Calculated properties

* Ni₁₂AlSi₃ (P4/mmm): HSE12 mean atomic volume 10 Å^3/atom